KCd4AsP2 in #166
functional: r2SCAN+rVV10
Bader volume averaged over K sites: 20.8 Å^3
Bader volume averaged over Cd sites: 22.0 Å^3
Bader volume averaged over As sites: 28.0 Å^3
Bader volume averaged over P sites: 30.3 Å^3

Sr3Ru(CN)3 in P63/m
functional: DFT-r2SCAN
Bader volume averaged over Sr sites: 19.3 Å^3
Bader volume averaged over Ru sites: 29.7 Å^3
Bader volume averaged over C sites: 11.7 Å^3
Bader volume averaged over N sites: 20.5 Å^3

hydroxylborite (Mg3(BO3)(OH)3)
functional: DFT-r2SCAN
Bader volume averaged over Mg sites: 4.6 Å^3
Bader volume averaged over H sites: 2.8 Å^3
Bader volume averaged over B sites: 1.6 Å^3
Bader volume averaged over O sites: 14.5 Å^3

InSnIBr4 in C2/m
functional: r2SCAN+rVV10
Bader volume averaged over In sites: 19.1 Å^3
Bader volume averaged over Sn sites: 25.9 Å^3
Bader volume averaged over I sites: 49.9 Å^3
Bader volume averaged over Br sites: 41.1 Å^3

K6GaAs3 in #11
functional: r2SCAN+rVV10
Bader volume averaged over K sites: 23.1 Å^3
Bader volume averaged over Ga sites: 22.0 Å^3
Bader volume averaged over As sites: 47.8 Å^3

Sc6AgAu5 in #65
functional: DFT-r2SCAN
Bader volume averaged over Sc sites: 11.2 Å^3
Bader volume averaged over Ag sites: 24.0 Å^3
Bader volume averaged over Au sites: 28.5 Å^3

Ba4SnBi in #141
functional: DFT-r2SCAN
Bader volume averaged over Ba sites: 37.1 Å^3
Bader volume averaged over Sn sites: 76.2 Å^3
Bader volume averaged over Bi sites: 71.7 Å^3

HgCd3S4 in Pmn21
functional: r2SCAN+rVV10
Bader volume averaged over Hg sites: 25.1 Å^3
Bader volume averaged over Cd sites: 20.5 Å^3
Bader volume averaged over S sites: 28.7 Å^3

PbUF6 in Fm-3m
functional: r2SCAN+U
Bader volume averaged over Pb sites: 22.9 Å^3
Bader volume averaged over U sites: 17.8 Å^3
Bader volume averaged over F sites: 18.3 Å^3

Ba5SrS6 in #12
functional: r2SCAN+rVV10
Bader volume averaged over Ba sites: 27.5 Å^3
Bader volume averaged over Sr sites: 20.0 Å^3
Bader volume averaged over S sites: 37.2 Å^3

La6Ge3I5 in #12
functional: r2SCAN+rVV10
Bader volume averaged over La sites: 24.6 Å^3
Bader volume averaged over Ge sites: 37.9 Å^3
Bader volume averaged over I sites: 48.7 Å^3

Rb4As3 in Cmcm
functional: r2SCAN+rVV10
Bader volume averaged over Rb sites: 31.0 Å^3
Bader volume averaged over As sites: 42.6 Å^3